Calculated properties

Compound  System  Functional  Remark  Energy of the adsorbed products relative to the separated reactants [eV]  Reaction energy from the separated reactants to the separated products [eV]
a-SiO2 slab with 4.1 surface OH per nm²  reaction [C5H13O2Si]* + Ru(dmbd)(CO)3 → [C5H13O2Si]Ru(dmbd)(CO)2* + CO (Ru(dmbd)(CO)3 = tricarbonyl(2,3-dimethylbutadiene)ruthenium) at a full inhibitor layer of trimethoxy(propyl)silane (bound by Si(nPr)(OMe)3 + H* → SiC5H13O2* + CH4O; 2.8 per nm²), less one molecule per cell,, 1.45 nm² supercell  r2SCAN+rVV10  not checked against measurements; one patch of a glass that a learned potential made; the slab has a lower form  0.97  1.15